formula; case; functional; shortest adsorbate–surface Br–O distance [Å]; shortest O-H···Br hydrogen bond length, from surface H to acceptor Br [Å]; largest Br-Br bond length change upon adsorption [Å]
Br₂ on hydroxylated α-Al₂O₃(0001) with 15.3 bridging OH per nm²; coverage 0.73 per nm², intact; r2SCAN+rVV10; 2.35; 2.66; 0.097